Crystal	Symmetry	Case	Functional	Calculated direct band gap [eV]	measured
In4GaP4As	I-4m2	at 1 GPa	HSE06	1.317	-
Ba$_2$LaTaO$_6$ (barium lanthanum tantalum oxide)	R$\bar{3}$, No. 148	-2% biaxial strain parallel to (0001)	HSE06	4.989	-
gallium arsenide	P4$_2$/mnm, No. 136	+1.2% biaxial strain parallel to (001)	SCAN+rVV10	0.687	unstrained GaAs (cubic, F-43m): band gap 1.42 eV (direct)
ordered Ga$_{0.5}$Al$_{0.5}$N	R$\bar{3}$m, No. 166	+2.4% strain along [11$\bar{2}$0], no Poisson relaxation	LDA	2.338	-